According to r2SCAN+rVV10, amorphous Hf92Ge8 oxide (remark: a learned potential made the glass) has a density of 9.072 g/cm³, a Young's modulus of 143 GPa, a mean coordination of the cations of 6.28, a mean bond length of 2.088 Å and a formation energy of -3.57 eV/atom.
According to r2SCAN+rVV10, Al0.4Nb0.28Hf0.25Sc0.07O1.91 glass (remark: a learned potential made the glass) has a density of 5.364 g/cm³, a Young's modulus of 119 GPa, a mean coordination of the cations of 5.46, a mean bond length of 1.965 Å and a formation energy of -3.25 eV/atom.
At the r2SCAN meta-GGA level, glassy Fe0.7B0.25Mo0.05 (remark: a learned potential made the glass) shows a density of 7.422 g/cm³, a mean coordination of 12.0, a mean bond length of 2.459 Å and a formation energy of 0.0153 eV/atom.
At the r2SCAN+rVV10 level, Nb0.25Ge0.13Bi0.05Te0.57O2.1 glass (remark: a learned potential made the glass) shows a density of 5.308 g/cm³, a Young's modulus of 56.6 GPa, a mean coordination of the cations of 4.62, a mean bond length of 1.968 Å and a formation energy of -1.68 eV/atom.
At the r2SCAN+rVV10 level, Ta0.6Nb0.33Zr0.07O2.46 glass (remark: a learned potential made the glass) shows a density of 6.173 g/cm³, a Young's modulus of 85.4 GPa, a mean coordination of the cations of 5.68, a mean bond length of 1.970 Å and a formation energy of -3.00 eV/atom.
According to r2SCAN+rVV10, Se0.81Ag0.19 glass (remark: a learned potential made the glass) has a density of 5.335 g/cm³, a Young's modulus of 22.3 GPa, a mean coordination of 3.06, a mean bond length of 2.553 Å and a formation energy of 0.0677 eV/atom.
According to r2SCAN meta-GGA, glassy Pd0.36Zr0.29Ti0.2Mg0.15 (remark: a learned potential made the glass) has a density of 7.060 g/cm³, a mean coordination of 12.3, a mean bond length of 2.966 Å and a formation energy of -0.380 eV/atom.
According to r2SCAN+rVV10, Ge0.5Te0.44Sb0.06 glass (remark: a learned potential made the glass) has a density of 5.469 g/cm³, a Young's modulus of 30.7 GPa, a mean coordination of 3.10, a mean bond length of 2.667 Å and a formation energy of 0.0818 eV/atom.
At the r2SCAN+rVV10 level, hafnium zirconium oxide glass (Zr/(Hf+Zr) = 0.19) (remark: a learned potential made the glass) shows a density of 8.666 g/cm³, a Young's modulus of 149 GPa, a mean coordination of the cations of 6.50, a mean bond length of 2.113 Å and a formation energy of -3.71 eV/atom.
At the r2SCAN+rVV10 level, amorphous As40Sb23Se37 (remark: a learned potential made the glass) shows a density of 5.030 g/cm³, a Young's modulus of 22.4 GPa, a mean coordination of 2.69, a mean bond length of 2.570 Å and a formation energy of -0.0271 eV/atom.
At the r2SCAN+rVV10 level, Ge0.46Te0.43As0.11 glass (remark: a learned potential made the glass) shows a density of 5.455 g/cm³, a Young's modulus of 31.8 GPa, a mean coordination of 3.05, a mean bond length of 2.660 Å and a formation energy of 0.0779 eV/atom.
According to r2SCAN meta-GGA, glassy Ni0.83P0.17 (remark: a learned potential made the glass) has a density of 8.341 g/cm³, a mean coordination of 11.9, a mean bond length of 2.456 Å and a formation energy of -0.183 eV/atom.
At the r2SCAN+rVV10 level, Se0.5As0.22Sn0.15Ge0.13 glass (remark: a learned potential made the glass) shows a density of 4.859 g/cm³, a Young's modulus of 22.2 GPa, a mean coordination of 2.76, a mean bond length of 2.542 Å and a formation energy of -0.165 eV/atom.
According to r2SCAN meta-GGA, glassy Fe0.88B0.06P0.06 (remark: a learned potential made the glass) has a density of 7.361 g/cm³, a mean coordination of 12.4, a mean bond length of 2.555 Å and a formation energy of 0.0402 eV/atom.
At the r2SCAN+rVV10 level, Se0.34Ge0.33S0.33 glass (remark: a learned potential made the glass) shows a density of 3.394 g/cm³, a Young's modulus of 16.5 GPa, a mean coordination of 2.66, a mean bond length of 2.306 Å and a formation energy of -0.240 eV/atom.
At the r2SCAN+rVV10 level, Se0.35Ge0.28Ga0.23Te0.14 glass (remark: a learned potential made the glass) shows a density of 4.985 g/cm³, a Young's modulus of 36.3 GPa, a mean coordination of 3.26, a mean bond length of 2.531 Å and a formation energy of -0.262 eV/atom.